Crystal, Space group, Case, Functional, Change in net magnetic moment per vacancy [μ_B]
iridium(IV) sulfide, P-3m1, neutral missing iridium atom (V_Ir), r²SCAN, 0.00